Computed values

Compound & Symmetry & System & Theory & Density of states within about 0.4 eV of the Fermi energy [states/eV per atom] \\
\hline
rock-salt TiN & Fm-3m & Sc substituting for Ti, 12.5% Sc & r2SCAN & 0.405 \\
K4Au7Ge2 & R-3m & - & N12 & 0.246 \\